- ordered CaBr0.5Cl1.5 [No. 6]: GGA-PBEsol mean distance from Br to its 3 nearest neighbours 2.865 Å, mean distance from Cl to its 3 nearest neighbours 2.727 Å
- ordered BiOI0.75Br0.25 [No. 6]: r²SCAN mean distance from Br to its 3 nearest neighbours 3.235 Å, mean distance from I to its 3 nearest neighbours 3.357 Å